First-principles data

[r2SCAN+rVV10] isolated HfO₂(011) slab of 5 cation layers cleaved from the bulk polar orthorhombic Pmn21 phase, indexed on a 3.4 × 5.1 × 3.8 Å cell, with 2 H2O taken up on each face per 43 Å² cell, faces named by its polarization as cut (remark: not checked against measurements; the film left that phase as it relaxed, and what it became depends on the search): avg. bond length (cation layer no. 1 from the +P surface) = 2.127 Å, avg. bond length (cation layer no. 2 from the +P surface) = 2.121 Å, avg. bond length (cation layer no. 3 from the +P surface) = 2.120 Å, avg. bond length (cation layer no. 4 from the +P surface) = 2.122 Å, avg. bond length (cation layer no. 5 from the +P surface) = 2.125 Å
[r2SCAN+rVV10] a free-standing (-101) film of 8 cation layers cut from monoclinic (P21/c) ZrO2, with 1 × (O replaced by NH) on each face per 35 Å² cell (remark: not checked against measurements): average bond length in cation layer 1 from the surface (averaged over both surfaces) = 2.101 Å, average bond length in cation layer 2 from the surface (averaged over both surfaces) = 2.142 Å, average bond length in cation layer 3 from the surface (averaged over both surfaces) = 2.147 Å, average bond length in cation layer 4 from the surface (averaged over both surfaces) = 2.144 Å
[r2SCAN+rVV10] isolated slab with 6 metal-atom layers built from bulk antipolar Pbca Hf₀.₅Zr₀.₅O₂ in the (100) orientation, indexed on a 10.0 × 5.2 × 5.1 Å cell, Hf and Zr in alternate planes, with 2 × (O replaced by NH) on each face per 27 Å² cell (remark: not checked against measurements): average bond length in cation layer 1 from the surface (averaged over both surfaces) = 2.101 Å, average bond length in cation layer 2 from the surface (averaged over both surfaces) = 2.147 Å, average bond length in cation layer 3 from the surface (averaged over both surfaces) = 2.143 Å